Formula & Symmetry & System & Theory & Result \\
\hline
Nb$_{12}$Li$_{9}$K$_{2}$RbO$_{24}$ & P$\bar{3}$1m & - & DFT-HSE06 & calculated band gap 2.4 eV \\
SrAl$_2$ThO$_6$ & #139 & - & DFT-HSE06 & bulk modulus in HSE06 194 GPa; shear modulus in HSE06 131 GPa; Young's modulus in HSE06 322 GPa \\
Ba$_2$PdH$_4$ & #139 & - & r2SCAN+rVV10 & shear modulus 12 GPa; Young's modulus 32 GPa \\
Tl$_3$ScIn$_2$Se$_6$ & #164 & (10$\bar{1}$4) face & r2SCAN+rVV10 & surface energy 0.4 J/m² \\
Sr3Sb2O6 & R-3 & - & DFT-r2SCAN & shear modulus 36 GPa; Young's modulus 93 GPa \\
AgMo$_2$O$_7$ & #2 & - & r2SCAN+U & calculated band gap 0.8 eV \\
Sr$_3$Ca(O$_2$)$_4$ & #140 & - & DFT-HSE06 & calculated band gap 4.8 eV \\
LiNb$_{12}$C$_9$O$_6$ & #12 & - & DFT-r2SCAN & shear modulus 79.1 GPa; Young's modulus 198 GPa \\
Hf2ZrO6 & P42/mnm & - & DFT-r2SCAN & magnetic moment 0.0 μB per atom \\
Sc4NiSb4 & P-43m & - & DFT-r2SCAN & volume 24 Å³ per atom \\
Hf4Zr5 & P63/mmc & - & DFT-PBEsol & formation energy 0.0 eV per atom \\
Na3AsO3S & R3c & - & r2SCAN+rVV10 & density 3.01 g/cm³; energy above competing phases -2 meV/atom; cohesive energy 3.92 eV/atom \\